First-principles data

| formula | space group | functional | result | expt. |
|---|---|---|---|---|
| BNNb$_2$ | No. 63 | r2SCAN meta-GGA | density 7.92 g/cm³; energy above competing phases 33 meV/atom; cohesive energy 7.02 eV/atom; states at Fermi level 0.27 per eV per atom | density 7.85 g/cm³ (orthorhombic, powder, X-ray density, nitrogen-deficient BNNb2(1-x), X-ray diffraction) |
| Rb3MnCr4Sb2O14 | P-1 | r2SCAN meta-GGA | shear modulus 29 GPa; Young's modulus 77 GPa | - |
| As$_3$GeV$_2$ | No. 8 | r2SCAN meta-GGA | largest atomic moment 0.80 μB; magnetisation 0.00 T; size of the spin polarisation at Fermi level 0.00 %; lead of parallel spins over the best other order -8 meV per magnetic atom | - |
| TlI-type thallous bromide | - | r2SCAN+rVV10 | shear modulus 8 GPa; Young's modulus 22 GPa | TlBr (Pm-3m): shear modulus 8.9 GPa, Young's modulus 23 GPa |